DFT results

rev-vdW-DF2 on r2SCAN+rVV10 geometries run on single Y adatom on suspended monolayer 1H (trigonal prismatic) MoS2 with one Mo site occupied by Re (remark: not checked against measurements; a trap on the path costs more to leave) finished: penetration barrier through the sheet from the landing site = 3.64 eV
PBEsol on HSE06 geometries run on Si(001) with an overlayer of HfO2, Si dangling bond (backed by two Si and one O) (charge -1; 0.1 Å into the Si from the interface; nearest its centre are Si at 0.0 Å, O at 1.7 Å and Si at 2.4 Å) in a stack (remark: atoms' shifts narrowly missed their lab check; one small model of the interface) finished: initial-state O 1s binding energy shift due to the defect, for a single atom 3.6 Å from the defect centre = -0.15 eV, initial-state Si 2p binding energy shift due to the defect, for a single atom 3.7 Å from the defect centre = -0.25 eV, initial-state Si 2p binding energy shift due to the defect, for a single atom 3.8 Å from the defect centre = -0.23 eV, initial-state O 1s binding energy shift due to the defect, for a single atom 3.8 Å from the defect centre = -0.12 eV, initial-state O 1s binding energy shift due to the defect, for a single atom 3.9 Å from the defect centre = -0.05 eV, initial-state Si 2p binding energy shift due to the defect, for a single atom 3.9 Å from the defect centre = -0.29 eV
r2SCAN+rVV10 run on α-Al2O3(0001), hydroxylated with 5.1 nm⁻² terminal OH and 5.1 nm⁻² bridging OH, reaction O-H* + SiH(NMe2)3 → O-SiH(NMe2)2* + HNMe2 (first ligand exchange), 1.37 nm² supercell (remark: this method missed its lab check on barriers; a lower path may exist) finished: Ea (relative to the adsorbed state) = 1.02 eV, ETS relative to separated reactants = -0.07 eV, ΔE‡_rev (adsorbed products) = 1.52 eV, overall activation energy, largest rise from any state to a later one, with desorption included = 1.02 eV
DFT (r2SCAN) run on pentatitanium trisilicide (space group P63/mcm), hafnium-for-silicon substitution (Hf_Si) (remark: not checked against measurements) finished: solution energy of Hf relative to bulk Hf and bulk Si = 4.16 eV